Computed values

monoclinic Na2ZnPH (100) surface [P2_1/m], 12.0 Å film by r2SCAN+D3(BJ)-ATM -> electron affinity 0.84 eV
rhombohedral GeI2 [R-3m], freestanding sheet, 2 layers by DFT-LDA -> electron affinity 4.07 eV